Calculated properties

We ran BEEF-vdW on a neutral vacancy on the Au sublattice in Pt-Pd-Au compound Pt₄PdAu (P4/mmm, #123) (pure-element reservoirs, 24-atom supercell) and found that its energy of formation is 0.93 eV. We ran r2SCAN on a (110) slab of Zr-Ru-Ir-Al compound ZrRuIrAl (F4̄3m, #216) (8.8-Å-thick slab) and found that its work function φ is 4.29 eV. When a C substitutional on N in VNCl₄ (P1̄, #2) (1/6 substitution) is calculated with r²SCAN+rVV10, the net magnetic moment of the simulation cell (spin only) is 1 μ_B. We ran r2SCAN on a Ca substitutional on Cr in Cu3Au-type CrPt₃ (1/8 substitution) and found that its ΔE_sub is -0.68 eV. When sodium silver indium telluride (NaAgIn₂Te₄) (I4̄2m, #121) is calculated with PET-OMat-S+D3(BJ) (machine-learned potential), the C44 is 7.52 GPa, the Poisson's ratio from the Hill-averaged bulk and shear moduli is 0.392, the isotropic aggregate V_P is 2.881 km/s, the transverse wave speed c_T in a polycrystalline solid is 1.217 km/s and the Debye temperature derived from elastic moduli is 124.9 K. We ran HSE06 on a neutral O interstitial in Ca2Pt7GaP3 (I-4m2) (26-atom cell) and found that its average DOS within approximately ±0.4 eV of the Fermi level is 0.262 states/eV per atom. We ran r2SCAN on a neutral vacancy on the Te sublattice (next to 5 Pb and 1 Sn) in Pb₄SnSe₂Te₃ (Cm, #8) (30-atom simulation cell) and found that its mean radial displacement of the defect's first coordination shell (positive outward) is -0.122 Å and its largest displacement magnitude among host-lattice atoms is 0.371 Å. When a two-dimensional structure of InSiTe₃ (C2/m, #12) (2 layers thick) is calculated with rVV10, the electron affinity χ is 4.78 eV. When As substituting for O (next to 4 Ba and 2 Sr) in Ba4SrO5 (I4/m) (1 in 20) is calculated with TASK, the calculated largest energy gap near the Fermi level is 2.608 eV and the calculated energy gap between occupied and unoccupied states is 0.000 eV. When an In substitutional on Mg in ringwoodite (Mg₂SiO₄) (1/16 substitution) is calculated with HSE06 (remark: doubtful: it includes the strain energy of another functional's geometry), the ΔE_sub is 6.34 eV. We ran PBEsol on a neutral Zn-on-Sn antisite (site 1 of 3) in Ca2AgZn3Sn4 (P-4m2) (30-atom cell) (remark: doubtful: it relaxed to a cell whose proportions differ from the given one's by over 8%) and found that its average DOS within approximately ±0.4 eV of the Fermi level is 0.294 states/eV per atom. We ran rev-vdW-DF2 on InGaAl2S4Se2 (Cm) and found that its average volume per atom is 22.4 Å³ per atom.